1. CsNaH2O2 (space group Pm, No. 6), neutral Na vacancy, 48-atom cell, from the pure elements: PBE ΔE_f 2.9 eV
2. Ga3AlP2As2 (space group Cm, No. 8), (0 1 0) face, 9.9 Å film: PBE surface formation energy 0.7 J m⁻²
3. GeSi2N4 (space group P2_1/m, No. 11), (0 0 1) face, 13.6 Å film: HSE06@PBE computed band gap 4.5 eV
4. InGa2Al3N6 (space group P1, No. 1), Mg-on-Ga substitution (site 2 of 2), 1 in 4: revPBE (remark: doubtful: it includes the strain energy of another functional's geometry) ΔE_sub 1.2 eV
5. PbF2 (space group Fm-3m), (111) surface, 13.6 Å film: PBEsol surface formation energy 0.2 J m⁻²
6. ordered Ga0.2Al0.8As (space group Imm2, No. 44), (1 0 0) face, 8.1 Å film: PBE nearest-neighbor distance averaged over all atoms 2.459 Å, height difference between the highest and lowest nuclei in the film 6.592 Å, minimum nearest-neighbour distance 2.445 Å
7. Fe7WNi2 (space group Amm2, No. 38): PBEsol net spin moment 1.5 μB/atom
8. Ge2Sb2Te5 (GST) (space group P-1, No. 2), (1 1 0) face, 10.1 Å film: PBE (remark: doubtful: it includes the strain energy of another functional's geometry) surface formation energy 0.1 J m⁻²